DFT results

According to r2SCAN, Sc3Ga2AlN6 (space group Cm) has an electron effective mass of 0.33 mₑ. At the GLLB-SC level, rocksalt SrSe (space group Fm-3m) (under uniaxial strain of +1.2% in the [001] direction) (remark: doubtful) shows an electron effective mass of 0.41 mₑ. According to MS2, SrBaOSe (space group P4/mmm) (remark: doubtful) has an electron effective mass of 0.40 mₑ. At the LDA level, LiCs2SbBr6 (space group Amm2) shows an electron effective mass of 0.14 mₑ. According to PBE+D3(BJ), MgZn2O3 (space group Cmc21) has an electron effective mass of 0.23 mₑ. At the PBEsol level, MgSrBr4 (space group P4/mmm) shows an electron effective mass of 0.30 mₑ. According to PBE, AlGaIn2N4 (space group Cm) has an electron effective mass of 0.10 mₑ. According to PBE, Al2LuLaO6 (space group R32) (+2% (0001) biaxial strain) (remark: doubtful) has an electron effective mass of 2.29 mₑ.